Calculated properties

DFT (r2SCAN) run on AgAsSe in Pnma finished: volume per atom = 25.6 A^3/atom